Calculated properties

MgNiF5 [C2/c] by HSE06 (remark: not the ground state) => theoretical occupied-unoccupied gap 2.634 eV, largest single-site spin moment (m_max) 0.895 μB
Au2GeSb [R-3m], neutral Au vacancy, 28-atom cell by r2SCAN => average displacement of first-nearest-neighbor atoms away from the defect site 0.325 Å, largest host-atom relaxation distance 0.379 Å
Ga6N5P [#146], neutral gallium vacancy (site 1 of 4), cell size N_atoms = 24 by HSE06 => theoretical occupied-unoccupied gap 0.000 eV
Nb4Sn3 [I4/mmm], (101) surface, 7.0 Å film by r2SCAN => surface energy σ 1.74 J/m²
AgCu2Zn3 [#123] by WC => atomic volume 13.3 Å³/atom
ThCuAsO [P4/nmm], (100) surface, 3.9 Å film by r2SCAN => avg. NN distance rNN 2.355 Å, distance between the top and bottom atomic planes of the slab 2.848 Å, min. internuclear distance 2.286 Å
BaZnGe [Cmcm] by HSEsol => density of electronic states g(E) within roughly 0.4 eV on either side of the Fermi level 0.202 states/eV per atom
La26As13Te11Br2 [P1], close pair by PET-MAD-S 1.6 (machine-learned potential) => pair interaction energy (negative = attractive) 0.055 eV